DFT results

TaAgTl₂S₄ (Fddd); hybrid DFT (HSE06); calculated bandgap energy 2.67 eV
Rb2LiWBr6 (R3m); DFT (r2SCAN); net magnetic moment μ 0.00 μB per atom